{"compound": "AlMnSn", "space_group": "Cmcm", "method": "DFT-r2SCAN", "ρ_calc [g/cc]": 6.14, "energy above the lowest-energy combination of other phases [meV per atom]": 185, "atomization energy per atom [eV per atom]": 3.39, "electronic DOS g(E_F) [per eV per atom]": 0.45}
{"compound": "MnRhO2(SeO3)", "space_group": "P1", "method": "r2SCAN+U+rVV10", "formation energy [eV per atom]": -1.2}